DFT results

According to r2SCAN+rVV10 on rev-vdW-DF2 geometries, an ordered monolayer of the alkyne C20H38 (R-C≡CH → RCC* + ½ H2, R = octadecyl) on bare Rh(111) (4.6 molecules per nm², 2 per cell) (remark: not checked against measurements) has a reaction energy per molecule (from the uncoated surface and the gas, negative if favourable) of -3.73 eV and a work function of the uncoated surface of 5.25 eV. According to r2SCAN+rVV10 on rev-vdW-DF2 geometries, an ordered monolayer of the carboxylic acid C9H18O2 (R-COOH → RCOO* + ½ H2, R = octyl) on bare (100) surface of TiC (packing density 4.29 molecules/nm², 2 per supercell) (remark: not checked against measurements) has a reaction energy per molecule (from the uncoated surface and the gas, negative if favourable) of -1.67 eV and a work function of the uncoated surface of 4.55 eV.